| compound | symmetry | case | method | remark | result |
|---|---|---|---|---|---|
| CsRbLiInCl6 | R3m | - | PBEsol | - | orientationally averaged effective hole mass (harmonic average) 1.529 m_e; mixing enthalpy with respect to R-3m Cs2LiInCl6 and R-3m Rb2LiInCl6 0.857 meV per atom |
| intermetallic Ru2IrCo | #139 | (100)-oriented surface, 5.6 Å slab | LDA | doubtful: it includes the strain energy of another functional's geometry | surface energy σ 3.73 J/m² |
| HfTi2NbN4 (hafnium titanium niobium nitride) | #12 | - | PET-OMat-S (machine-learned potential) | - | enthalpy of formation -1.58 eV per atom |
| Ba3SrS6 | Imm2 | - | PET-OMat-S+D3(BJ) (machine-learned potential) | - | average volume per atom 27.4 Å³ per atom |
| CrB-type vanadium monoboride | - | (001)-oriented surface, 7.4 Å slab | SevenNet-0 (machine-learned potential) | - | surface energy σ 3.34 J/m² |
| strontium hydride | #225 | (111)-oriented surface, 16.9 Å slab | r2SCAN+D4 | doubtful: it includes the strain energy of another functional's geometry | surface energy σ 0.41 J/m² |
| As4P | Cm | neutral As vacancy (site 4 of 8), 30-atom cell, P-rich | PBE+D3(BJ) | - | formation energy 1.79 eV |
| Al2CS | #160 | - | r²SCAN | doubtful: it includes the strain energy of another functional's geometry | enthalpy of formation -0.62 eV per atom |